Simulation summary

Task: estimate the r2SCAN meta-GGA result for an O atom (bonded to 1 In, 1 Ga and 2 Zn; 3.20 Å from the defect) at interstitial H (charge -1; as a hydroxyl; nearest metals Zn at 2.3 Å, Zn at 2.6 Å, Zn at 2.6 Å, In at 2.7 Å and Zn at 2.9 Å) in amorphous InGaZnO4 generated with a cooling rate of 3 K/ps (remark: such values missed their lab check; a learned potential made the glass; metals trap two of the electrons, and in HSE06 such forms are almost never as stable as charge +1; includes a lasting rearrangement of the glass).
Answer: quadrupole coupling C_Q of ¹⁷O 3.19 MHz and field-gradient asymmetry η 0.65